DFT results

When Y6Al2O in Fm-3m is calculated with PBEsol, the atomic volume is 23.5 Å³ per atom.